DFT results

## perovskite BaZrO$_{3}$ with 1 Sc substituting for Zr and 1 H interstitial per 8 formula units, lowest arrangement found, stress-free, space group Pm
r²SCAN+rVV10 results
remark: not checked against measurements
share of O in the valence band edge: 0.99
share of Zr in the conduction band edge: 0.86
share of Ba in the conduction band edge: 0.06
share of O in the conduction band edge: 0.05